DFT results

compound & symmetry & system & experimental value & functional & theoretical band gap [eV] \\
\hline
zinc-blende ZnSe & F-43m & - & band gap 2.67 eV (cubic, 300 K) & HSE06@PBE & 2.29 \\
BaHgO2 & R-3m & -1.5% biaxial strain in the (0001) plane, other dimensions held & - & PBE0@PBE & 4.67 \\